{"compound": "Rb2HfBr4I2", "space_group": "C2/m", "system": "+1.2% uniaxial strain along [010]", "method": "PET-OMat-S (machine-learned potential)", "strain energy E_s [meV per atom]": 0.199, "uniaxial stress (tension positive) [GPa]": 0.122}
{"compound": "MgZn5SSe5", "space_group": "Cm, no. 8", "method": "N12", "mean atomic volume [Å³ per atom]": 21.7}
{"compound": "Ti3Cd", "space_group": "P63/mmc", "method": "hybrid DFT (HSE06)", "mean atomic volume [Å³ per atom]": 17.7}
{"compound": "Zn6Te5O", "space_group": "Pm, no. 6", "method": "DFT-PBEsol", "remark": "without LO-TO splitting", "maximum zone-center phonon frequency (no LO-TO splitting) [1/cm]": 449}
{"compound": "Ti2HgCl4", "space_group": "C2/m, no. 12", "system": "P = 0.5 GPa", "method": "PET-OMAD-S+D3(BJ) (machine-learned potential)", "remark": "without LO-TO splitting", "maximum zone-center phonon frequency (no LO-TO splitting) [1/cm]": 394}
{"compound": "Ba2CoIr3Cu2", "space_group": "Pm", "method": "SevenNet-l3i5 (machine-learned potential)", "Voigt–Reuss–Hill shear modulus [GPa]": 30.48, "aggregate Young's modulus Y (VRH) [GPa]": 81.31, "highest Γ-point phonon frequency of the simulation cell [1/cm]": 256.5, "energy relative to the composition-weighted average of BaIr2Cu and BaCo2Cu in their R3m forms [meV per atom]": 7.579, "Hill-averaged Poisson ratio": 0.334, "v_L (polycrystal) [km s⁻¹]": 3.512}
{"compound": "Ta2NiIrPt2Zn2", "space_group": "C222, no. 21", "method": "DFT (r2SCAN)", "wavenumber of the lowest-lying optical phonon at the Brillouin zone centre (negative if imaginary) [1/cm]": 69.33}
{"compound": "W2Ru", "space_group": "P4/mmm, no. 123", "system": "same cell size and shape as Ta2Ru", "method": "HSE12", "calculated energy gap [eV]": 0.00}